Computed values

Task: estimate the PBEsol+DMFT result for ScCo<sub>3</sub>B<sub>2</sub> (space group #191).
Answer: computed band gap 0.0 eV

Q: What does PET-MAD-S 1.6 (machine-learned potential) give for Hf<sub>3</sub>NbPd<sub>8</sub> (space group #71)?
A: The formation energy is -0.7 eV per atom.

Q: What does r²SCAN+D3(BJ)-ATM give for BaTiP<sub>2</sub>S<sub>8</sub> (space group #147)?
A: The mean electron effective mass is 1.82 electron masses.

Task: estimate the PBEsol result for K<sub>3</sub>Sc<sub>3</sub>Se<sub>2</sub>STe<sub>3</sub> (space group #8).
Answer: static dielectric constant 16

Q: What does PBEsol+DMFT give for rhombohedral nickel carbide (+1% [11-20] uniaxial strain)?
A: The computed band gap is 0.0 eV.

Q: What does MACE-MPA-0 (machine-learned potential) give for Ba2IrAgC (space group P4/mmm)?
A: The bulk modulus is 51 GPa.

Task: estimate the LDA result for magnesium silicon arsenide (space group #33).
Answer: formation energy -0.3 eV per atom

Q: What does r2SCAN give for Na<sub>2</sub>Li<sub>2</sub>SrP<sub>2</sub> (space group #166) (remark: doubtful)?
A: The hole mass (harmonic mean over directions) is 0.489 m_e.

Task: estimate the DD-RSH-CAM result for magnesium sesquicarbide (space group #12) (+3.6% [001] uniaxial strain, lateral dimensions fixed).
Answer: computed band gap 2.4 eV

Q: What does r2SCAN give for Nb5Ni (space group Cmmm) (at 20 GPa)?
A: The lowest optical phonon at the zone centre (negative if imaginary) is 117.3 cm⁻¹.

Task: estimate the HSE06 result for TaPd (space group #129).
Answer: density of states within about 0.2 eV of the Fermi level 0.336 states/eV per atom and mean Fermi velocity 7.212 10⁵ m/s

Task: estimate the HSE12s result for Y<sub>3</sub>RhAl<sub>3</sub>Sn<sub>2</sub> (space group #189).
Answer: lowest optical phonon at the zone centre (negative if imaginary) 112.4 cm⁻¹

Task: estimate the r2SCAN result for TlInSeI<sub>6</sub> (space group #82) (remark: doubtful).
Answer: hole mass (harmonic mean over directions) 1.184 m_e

Task: estimate the r²SCAN+rVV10 result for AuSeH (space group #2).
Answer: volume 21 Å³ per atom

Q: What does PET-MAD-S 1.6 (machine-learned potential) give for ZrHf<sub>2</sub>Ru<sub>3</sub> (space group #123)?
A: The shear modulus (Hill average) is 74.62 GPa, the Young's modulus (Hill average) is 190.0 GPa, the elastic constant C11 is 292.9 GPa, the elastic constant C12 is 62.96 GPa, the elastic constant C13 is 63.19 GPa and the elastic constant C33 is 289.9 GPa.

Q: What does r2SCAN give for Sc<sub>2</sub>BaSnO<sub>6</sub> (space group #146)?
A: The density is 5.479 g/cm³, the mean distance to the nearest neighbour is 2.113 Å, the lattice constant a is 5.587 Å, the lattice constant c is 14.87 Å and the mean distance from the Ba site to its 6 nearest neighbours is 2.742 Å.